First-principles data

- strontium plumbate (space group Imma): LAK conduction-band effective mass 0.44 m0